First-principles data

At the OFR2 level, Pt<sub>2</sub>Si<sub>3</sub> in P6<sub>3</sub>/mmc (-0.5% [11-20] uniaxial strain) shows a reflectance (589 nm) of 46.76 %, an index of refraction at 589 nm of 2.939, a k (589 nm) of 2.562, an index of refraction at 193 nm of 2.100 and a k (193 nm) of 2.005.
At the DFT (r2SCAN) level, LiCa5Cd5Sn in Imm2 shows a density of states N(E) averaged over approximately E<sub>F</sub> ± 0.4 eV of 0.497 states/eV per atom.
According to hybrid DFT (HSE06), FeCo<sub>3</sub>Ni<sub>3</sub> in I4mm has an E<sub>f</sub> of -0.11 eV per atom.
At the DFT (r2SCAN) level, TiPdNiAl in P-6m2 shows a volume per atom of 14.5 Å³ per atom.